Computed values

Formula & System & Theory & Remark & Result \\
\hline
Si-Si bond cleavage in Si(OH)$_3$-SiH$_3$ (a cluster model of silicon) by HF$_2$⁻ in aqueous solution & no further explicit waters, etchant at 1 mol/L, associative path & ωB97M-V/SMD//B3LYP-D4 & this method missed its lab check; the change with temperature is unreliable; B3LYP-D4 and ωB97M-V disagree, so the saddle may be misplaced; with so few waters the separated reactants lie too high, so the etchant seems too reactive & Gibbs free energy barrier at 80 °C (largest rise from the reactants or any preceding minimum) 41.1 kJ mol⁻¹; lg(k/s⁻¹) per bond from Eyring theory at 80 °C and c(etchant) = 1 mol/L 6.8 \\
the aqueous cleavage of the Si-N bond of Si(NH2)3-NHCH3 (a cluster model of SiCN) by water & 3 further explicit waters, in pure water, associative path & ωB97M-V/SMD//B3LYP-D4 & this method missed its lab check; the change with temperature is unreliable; ωB97M-V's Si-N barriers are far below those from measured etch rates & Gibbs free energy barrier at 80 °C (largest rise from the reactants or any preceding minimum) 72.2 kJ mol⁻¹; log₁₀(k$_{TST}$/s⁻¹) per bond (pure H₂O, 80 °C) 2.2; Gibbs free energy barrier at 160 °C (largest rise from the reactants or any preceding minimum) 85.4 kJ mol⁻¹; log₁₀(k$_{TST}$/s⁻¹) per bond (pure H₂O, 160 °C) 2.7 \\
Sn–O bond cleavage in Sn(OH)$_3$-OSn(OH)$_3$ (a cluster model of SnO$_2$) by HF in aqueous solution & plus 4 explicit H2O, etchant conc. 1 M, route beginning with attachment of the incoming group to the metal & ωB97M-V/SMD//B3LYP-D4 & this method missed its lab check; the change with temperature is unreliable; the metal has fewer neighbors than in many solids, so may react far more easily than its film; the metal may hold too few waters; ωB97M-V's barriers on metals are below measured ones; forms with a further bridge, which can be much lower, were left out & Gibbs free energy barrier at 80 °C (largest rise from the reactants or any preceding minimum) 57.0 kJ mol⁻¹; lg(k/s⁻¹) per bond from Eyring theory at 80 °C and c(etchant) = 1 mol/L 4.4 \\
Si–O bond cleavage in SiF$_3$-OSiH$_3$ (a cluster model of SiO$_2$) by NH$_3$ in aqueous solution & plus 3 explicit H2O, etchant conc. 1 M, proceeding associatively & ωB97M-V/SMD//B3LYP-D4 & this method missed its lab check; the change with temperature is unreliable & Gibbs free energy barrier at 80 °C (largest rise from the reactants or any preceding minimum, including off-path minima) 74.2 kJ mol⁻¹; lg(k/s⁻¹) per bond from Eyring theory at 80 °C and c(etchant) = 1 mol/L 1.9 \\
low-k OSG Si-O scission by HF with HCl (aqueous, cluster model Si(CH$_3$)(OH)$_2$-OSiH$_3$) & associative reaction path, 1 M etchant as a preformed complex, 3 added explicit waters & ωB97M-V/SMD//B3LYP-D4 & this method missed its lab check; the change with temperature is unreliable & Gibbs free energy barrier at 80 °C (largest rise from the reactants or any preceding minimum) 67.9 kJ mol⁻¹; log10 k (Eyring, per bond, k in s⁻¹, 80 °C, 1 M preassociated etchant) 2.8 \\
F⁻ pathway for Si–O cleavage of the SiO_xN_y model cluster Si(NH$_2$)$_2$(OH)-OSiH$_3$ in water & plus 3 explicit H2O, etchant conc. 1 M, proceeding associatively & ωB97M-V/SMD//B3LYP-D4 & this method missed its lab check; the change with temperature is unreliable & Gibbs free energy barrier at 80 °C (largest rise from the reactants or any preceding minimum) 79.7 kJ mol⁻¹; lg(k/s⁻¹) per bond from Eyring theory at 80 °C and c(etchant) = 1 mol/L 1.1 \\
rupture of the Ge–H bond in Ge(GeH$_3$)$_3$-H (a cluster representing germanium) on reaction with OH⁻ in aqueous medium & direct mechanism with no adduct intermediate, 3 additional explicit waters, etchant concentration 1 mol/L & ωB97M-V/SMD//B3LYP-D4 & this method missed its lab check; the change with temperature is unreliable; rough, as its top isn't a saddle; ωB97M-V's barriers for Ge and SiGe are far above those from measured etch rates & Gibbs free energy barrier at 80 °C (largest rise from the reactants or any preceding minimum) 138.0 kJ mol⁻¹; lg(k/s⁻¹) per bond from Eyring theory at 80 °C and c(etchant) = 1 mol/L -7.5 \\
the aqueous cleavage of the Si-O bond of Si(OSi(OH)3)2F-OSi(OH)3 (a cluster model of SiO2) by OH⁻ & 3 further explicit waters, etchant at 1 mol/L, associative path & ωB97M-V/SMD//B3LYP-D4 & this method missed its lab check; the change with temperature is unreliable & Gibbs free energy barrier at 80 °C (largest rise from the reactants or any preceding minimum) 58.0 kJ mol⁻¹; lg(k/s⁻¹) per bond from Eyring theory at 80 °C and c(etchant) = 1 mol/L 4.3 \\
the aqueous cleavage of the Ti-O bond of Ti(OH)2F-OTi(OH)3 (a cluster model of TiO2) by HF with H3O⁺ & 3 further explicit waters, etchant at 1 mol/L, its parts already together, a path on which the metal first binds the new group & ωB97M-V/SMD//B3LYP-D4 & this method missed its lab check; the change with temperature is unreliable; the metal has fewer neighbors than in many solids, so may react far more easily than its film; the metal may hold too few waters; ωB97M-V's barriers on metals are below measured ones; forms with a further bridge, which can be much lower, were left out & Gibbs free energy barrier at 80 °C (largest rise from the reactants or any preceding minimum) 63.3 kJ mol⁻¹; log10 k (Eyring, per bond, k in s⁻¹, 80 °C, 1 M preassociated etchant) 3.5 \\
B-O bond cleavage in B(OH)F-OSi(OH)$_3$ (a borosilicate glass cluster model) by HF with H$_3$O⁺ in aqueous solution & associative reaction path, 1 M etchant as a preformed complex, 3 added explicit waters & ωB97M-V/SMD//B3LYP-D4 & this method missed its lab check; the change with temperature is unreliable; rough, as its top isn't a saddle & Gibbs free energy barrier at 80 °C (largest rise from the reactants or any preceding minimum, including off-path minima) 45.4 kJ mol⁻¹; log10 k (Eyring, per bond, k in s⁻¹, 80 °C, 1 M preassociated etchant) 6.2 \\
silicon–carbon bond scission by the HF$_2$⁻ ion in water for SiC or SiCO modeled as the cluster Si(OH)$_3$-CH$_2$CH$_2$SiH$_3$ & direct mechanism with no adduct intermediate, 3 additional explicit waters, etchant concentration 1 mol/L & ωB97M-V/SMD//B3LYP-D4 & this method missed its lab check; the change with temperature is unreliable & Gibbs free energy barrier at 80 °C (largest rise from the reactants or any preceding minimum) 168.5 kJ mol⁻¹; lg(k/s⁻¹) per bond from Eyring theory at 80 °C and c(etchant) = 1 mol/L -12.1 \\
the aqueous cleavage of the Si-N bond of Si(OH)2-NH in the ring Si(OH)2NH(SiH2NH) (a cluster model of silicon nitride) by F⁻ & 3 further explicit waters, etchant at 1 mol/L, associative path & ωB97M-V/SMD//B3LYP-D4 & this method missed its lab check; the change with temperature is unreliable; ωB97M-V's Si-N barriers are far below those from measured etch rates & Gibbs free energy barrier at 80 °C (largest rise from the reactants or any preceding minimum) 45.3 kJ mol⁻¹; lg(k/s⁻¹) per bond from Eyring theory at 80 °C and c(etchant) = 1 mol/L 6.2 \\
Si–O bond cleavage in Si(OSiH$_3$)$_2$Cl-OSiH$_3$ (a cluster model of SiO$_2$) by H$_3$PO$_4$ in aqueous solution & plus 3 explicit H2O, etchant conc. 1 M, proceeding associatively & ωB97M-V/SMD//B3LYP-D4 & this method missed its lab check; the change with temperature is unreliable & Gibbs free energy barrier at 80 °C (largest rise from the reactants or any preceding minimum) 93.0 kJ mol⁻¹; lg(k/s⁻¹) per bond from Eyring theory at 80 °C and c(etchant) = 1 mol/L -0.9; Gibbs free energy barrier at 160 °C (largest rise from the reactants or any preceding minimum) 112.6 kJ mol⁻¹; lg(k/s⁻¹) per bond from Eyring theory at 160 °C and c(etchant) = 1 mol/L -0.6 \\
aqueous-phase oxidation of GaCl$_2$(H$_2$O)-SbH$_2$ (a model cluster for GaSb) with Br$_2$ at the Ga-Sb bond & 1 M etchant, +3 explicit H2O, multi-step oxidation & ωB97M-V/SMD//B3LYP-D4 & this method missed its lab check; the change with temperature is unreliable; rough, as its top isn't a saddle; B3LYP-D4 and ωB97M-V disagree, so the saddle may be misplaced; the metal has fewer neighbors than in many solids, so may react far more easily than its film; the metal may hold too few waters; ωB97M-V's barriers on metals are below measured ones & Gibbs free energy barrier at 80 °C (largest rise from the reactants or any preceding minimum) 36.1 kJ mol⁻¹; lg(k/s⁻¹) per bond from Eyring theory at 80 °C and c(etchant) = 1 mol/L 7.5 \\
the aqueous cleavage of the Si-N bond of Si(NHSiH3)(NH2)2-NHSiH3 (a cluster model of silicon nitride) by F⁻ & 3 further explicit waters, etchant at 1 mol/L, associative path & ωB97M-V/SMD//B3LYP-D4 & this method missed its lab check; the change with temperature is unreliable; ωB97M-V's Si-N barriers are far below those from measured etch rates & Gibbs free energy barrier at 80 °C (largest rise from the reactants or any preceding minimum) 91.7 kJ mol⁻¹; lg(k/s⁻¹) per bond from Eyring theory at 80 °C and c(etchant) = 1 mol/L -0.7 \\
aqueous reaction of the HF$_2$⁻ ion with Hf(OH)$_3$–OSi(OH)$_3$ (a molecular model of hafnium silicate) to cleave the Hf–O linkage & plus 3 explicit H2O, etchant conc. 1 M, route beginning with attachment of the incoming group to the metal & ωB97M-V/SMD//B3LYP-D4 & this method missed its lab check; the change with temperature is unreliable; rough, as its top isn't a saddle; the metal has fewer neighbors than in many solids, so may react far more easily than its film; the metal may hold too few waters; ωB97M-V's barriers on metals are below measured ones; forms with a further bridge, which can be much lower, were left out & Gibbs free energy barrier at 80 °C (largest rise from the reactants or any preceding minimum) 61.3 kJ mol⁻¹; lg(k/s⁻¹) per bond from Eyring theory at 80 °C and c(etchant) = 1 mol/L 3.8 \\
the aqueous cleavage of the Zn-O bond of Zn(OH)(H2O)2-OZn(OH)(H2O)2 (a cluster model of an oxide of In, Ga, Zn or Sn, such as IGZO or ITO) by OH⁻ & 3 further explicit waters, etchant at 1 mol/L, hydrolysis & ωB97M-V/SMD//B3LYP-D4 & this method missed its lab check; the change with temperature is unreliable; the metal has fewer neighbors than in many solids, so may react far more easily than its film; the metal may hold too few waters; ωB97M-V's barriers on metals are below measured ones; forms with a further bridge, which can be much lower, were left out & Gibbs free energy barrier at 80 °C (largest rise from the reactants or any preceding minimum) 42.3 kJ mol⁻¹; lg(k/s⁻¹) per bond from Eyring theory at 80 °C and c(etchant) = 1 mol/L 6.6 \\
the aqueous cleavage of the B-O bond of [B(OH)F2-OSiH3]⁻ (a cluster model of borosilicate glass) by acid hydrolysis with H3O⁺ & 3 further explicit waters, etchant at 1 mol/L, dissociative path & ωB97M-V/SMD//B3LYP-D4 & this method missed its lab check; the change with temperature is unreliable; rough, as its top isn't a saddle & Gibbs free energy barrier at 80 °C (largest rise from the reactants or any preceding minimum) 64.3 kJ mol⁻¹; lg(k/s⁻¹) per bond from Eyring theory at 80 °C and c(etchant) = 1 mol/L 3.4; Gibbs free energy barrier at 160 °C (largest rise from the reactants or any preceding minimum) 78.4 kJ mol⁻¹; lg(k/s⁻¹) per bond from Eyring theory at 160 °C and c(etchant) = 1 mol/L 3.5 \\
the aqueous cleavage of the Si-F bond of Si(SiH3)3-F (a cluster model of silicon after a halogen's etch) by water (helped by F⁻) & 3 further explicit waters, etchant at 1 mol/L, associative path & ωB97M-V/SMD//B3LYP-D4 & this method missed its lab check; the change with temperature is unreliable & Gibbs free energy barrier at 80 °C (largest rise from the reactants or any preceding minimum, including off-path minima) 64.4 kJ mol⁻¹; lg(k/s⁻¹) per bond from Eyring theory at 80 °C and c(etchant) = 1 mol/L 3.3 \\
Si-N bond breaking in silicon nitride (modeled by the cluster Si(OH)$_3$-N(SiH$_3$)$_2$) by an aqueous etchant of HF plus H$_3$PO$_4$ & associative reaction path, 1 M etchant as a preformed complex, 3 added explicit waters & ωB97M-V/SMD//B3LYP-D4 & this method missed its lab check; the change with temperature is unreliable; ωB97M-V's Si-N barriers are far below those from measured etch rates & Gibbs free energy barrier at 80 °C (largest rise from the reactants or any preceding minimum) 70.8 kJ mol⁻¹; log10 k (Eyring, per bond, k in s⁻¹, 80 °C, 1 M preassociated etchant) 2.4; Gibbs free energy barrier at 160 °C (largest rise from the reactants or any preceding minimum) 89.5 kJ mol⁻¹; log10 k (Eyring, per bond, k in s⁻¹, 160 °C, 1 M preassociated etchant) 2.2 \\
Si-N bond breaking in silicon nitride (modeled by the cluster Si(NHSiH$_3$)$_3$-NH$_2$) by an aqueous etchant of HF plus H$_3$PO$_4$ & associative reaction path, 1 M etchant as a preformed complex, 3 added explicit waters & ωB97M-V/SMD//B3LYP-D4 & this method missed its lab check; the change with temperature is unreliable; ωB97M-V's Si-N barriers are far below those from measured etch rates & Gibbs free energy barrier at 80 °C (largest rise from the reactants or any preceding minimum, including off-path minima) 67.3 kJ mol⁻¹; log10 k (Eyring, per bond, k in s⁻¹, 80 °C, 1 M preassociated etchant) 2.9; Gibbs free energy barrier at 160 °C (largest rise from the reactants or any preceding minimum, including off-path minima) 66.7 kJ mol⁻¹; log10 k (Eyring, per bond, k in s⁻¹, 160 °C, 1 M preassociated etchant) 4.9 \\
reaction of H$_3$O⁺(aq) with the SiO$_2$ model cluster Si(OH)$_3$-OSiH$_3$ that hydrolyzes the Si–O bond & 1 further explicit water, etchant at 1 mol/L, associative path & ωB97M-V/SMD//B3LYP-D4 & this method missed its lab check; the change with temperature is unreliable; with so few waters the separated reactants lie too high, so the etchant seems too reactive & Gibbs free energy barrier at 80 °C (largest rise from the reactants or any preceding minimum) 84.1 kJ mol⁻¹; lg(k/s⁻¹) per bond from Eyring theory at 80 °C and c(etchant) = 1 mol/L 0.4; Gibbs free energy barrier at 160 °C (largest rise from the reactants or any preceding minimum) 96.6 kJ mol⁻¹; lg(k/s⁻¹) per bond from Eyring theory at 160 °C and c(etchant) = 1 mol/L 1.3 \\
the aqueous cleavage of the Ga-O bond of Ga(OH)2(H2O)-OSn(OH)3 (a cluster model of an oxide of In, Ga, Zn or Sn, such as IGZO or ITO) by F⁻ & 3 further explicit waters, etchant at 1 mol/L, a path on which the metal first binds the new group & ωB97M-V/SMD//B3LYP-D4 & this method missed its lab check; the change with temperature is unreliable; the metal has fewer neighbors than in many solids, so may react far more easily than its film; the metal may hold too few waters; ωB97M-V's barriers on metals are below measured ones; forms with a further bridge, which can be much lower, were left out & Gibbs free energy barrier at 80 °C (largest rise from the reactants or any preceding minimum) 22.1 kJ mol⁻¹; lg(k/s⁻¹) per bond from Eyring theory at 80 °C and c(etchant) = 1 mol/L 9.6 \\
Si-Si bond cleavage in SiF$_3$-SiH$_3$ (a cluster model of silicon) by HF$_2$⁻ in aqueous solution & plus 3 explicit H2O, etchant conc. 1 M, proceeding associatively & ωB97M-V/SMD//B3LYP-D4 & this method missed its lab check; the change with temperature is unreliable & Gibbs free energy barrier at 80 °C (largest rise from the reactants or any preceding minimum) 59.4 kJ mol⁻¹; lg(k/s⁻¹) per bond from Eyring theory at 80 °C and c(etchant) = 1 mol/L 4.1 \\
the aqueous cleavage of the Zr-O bond of Zr(OH)3-OZr(OH)3 (a cluster model of ZrO2) by HF2⁻ with NH4⁺ & 3 further explicit waters, etchant at 1 mol/L, its parts already together, a path on which the metal first binds the new group & ωB97M-V/SMD//B3LYP-D4 & this method missed its lab check; the change with temperature is unreliable; rough, as its top isn't a saddle; the metal has fewer neighbors than in many solids, so may react far more easily than its film; the metal may hold too few waters; ωB97M-V's barriers on metals are below measured ones; forms with a further bridge, which can be much lower, were left out & Gibbs free energy barrier at 80 °C (largest rise from the reactants or any preceding minimum) 53.4 kJ mol⁻¹; log10 k (Eyring, per bond, k in s⁻¹, 80 °C, 1 M preassociated etchant) 5.0 \\
aqueous cleavage of the Si-Ge bond of Si(OSiH3)(GeH3)2-GeH3 (a cluster model of SiGe under its native oxide) by HF & plus 3 explicit H2O, etchant conc. 1 M, proceeding associatively & ωB97M-V/SMD//B3LYP-D4 & this method missed its lab check; the change with temperature is unreliable; ωB97M-V's barriers for Ge and SiGe are far above those from measured etch rates & Gibbs free energy barrier at 80 °C (largest rise from the reactants or any preceding minimum) 85.2 kJ mol⁻¹; lg(k/s⁻¹) per bond from Eyring theory at 80 °C and c(etchant) = 1 mol/L 0.3 \\
the aqueous cleavage of the Ge-Si bond of Ge(SiH3)(OH)2-SiH3 (a cluster model of SiGe) by HF2⁻ with NH4⁺ & 3 further explicit waters, etchant at 1 mol/L, its parts already together, associative path & ωB97M-V/SMD//B3LYP-D4 & this method missed its lab check; the change with temperature is unreliable; ωB97M-V's barriers for Ge and SiGe are far above those from measured etch rates & Gibbs free energy barrier at 80 °C (largest rise from the reactants or any preceding minimum) 145.6 kJ mol⁻¹; log10 k (Eyring, per bond, k in s⁻¹, 80 °C, 1 M preassociated etchant) -8.7 \\
wet-etch step in which aqueous OH⁻ and N(CH$_3$)$_4$⁺ together break the Si-O bond of the SiO$_2$ model Si(OH)$_2$F-OSi(OH)$_3$ & associative reaction path, 1 M etchant as a preformed complex, 3 added explicit waters & ωB97M-V/SMD//B3LYP-D4 & this method missed its lab check; the change with temperature is unreliable & Gibbs free energy barrier at 80 °C (largest rise from the reactants or any preceding minimum) 43.9 kJ mol⁻¹; log10 k (Eyring, per bond, k in s⁻¹, 80 °C, 1 M preassociated etchant) 6.4 \\
aqueous cleavage of the Si-H bond of Si(SiH3)3-H (a cluster model of silicon) by acid hydrolysis with H3O⁺ & direct mechanism with no adduct intermediate, 3 additional explicit waters, etchant concentration 1 mol/L & ωB97M-V/SMD//B3LYP-D4 & this method missed its lab check; the change with temperature is unreliable; probably too high, as the hydronium must stay beside the bond & Gibbs free energy barrier at 80 °C (largest rise from the reactants or any preceding minimum) 146.5 kJ mol⁻¹; lg(k/s⁻¹) per bond from Eyring theory at 80 °C and c(etchant) = 1 mol/L -8.8; Gibbs free energy barrier at 160 °C (largest rise from the reactants or any preceding minimum) 159.9 kJ mol⁻¹; lg(k/s⁻¹) per bond from Eyring theory at 160 °C and c(etchant) = 1 mol/L -6.3 \\
the aqueous cleavage of the Ti-O bond of Ti(OH)2F-OTi(OH)3 (a cluster model of TiO2) by acid hydrolysis with H3O⁺ & 3 further explicit waters, etchant at 1 mol/L, hydrolysis & ωB97M-V/SMD//B3LYP-D4 & this method missed its lab check; the change with temperature is unreliable; the metal has fewer neighbors than in many solids, so may react far more easily than its film; the metal may hold too few waters; ωB97M-V's barriers on metals are below measured ones; forms with a further bridge, which can be much lower, were left out & Gibbs free energy barrier at 80 °C (largest rise from the reactants or any preceding minimum) 45.3 kJ mol⁻¹; lg(k/s⁻¹) per bond from Eyring theory at 80 °C and c(etchant) = 1 mol/L 6.2; Gibbs free energy barrier at 160 °C (largest rise from the reactants or any preceding minimum) 63.2 kJ mol⁻¹; lg(k/s⁻¹) per bond from Eyring theory at 160 °C and c(etchant) = 1 mol/L 5.3 \\
Si-H oxidation step for SiGe in aqueous PAA (peracetic acid) modeled with the Si(GeH$_3$)F$_2$-H cluster & 1 M etchant, +3 explicit H2O, multi-step oxidation & ωB97M-V/SMD//B3LYP-D4 & this method missed its lab check; the change with temperature is unreliable & Gibbs free energy barrier at 80 °C (largest rise from the reactants or any preceding minimum) 86.0 kJ mol⁻¹; lg(k/s⁻¹) per bond from Eyring theory at 80 °C and c(etchant) = 1 mol/L 0.1 \\
the aqueous cleavage of the Si-O bond of SiH2(SiH3)-OH (a cluster model of silicon) by HF & 3 further explicit waters, etchant at 1 mol/L, associative path & ωB97M-V/SMD//B3LYP-D4 & this method missed its lab check; the change with temperature is unreliable & Gibbs free energy barrier at 80 °C (largest rise from the reactants or any preceding minimum) 67.2 kJ mol⁻¹; lg(k/s⁻¹) per bond from Eyring theory at 80 °C and c(etchant) = 1 mol/L 2.9 \\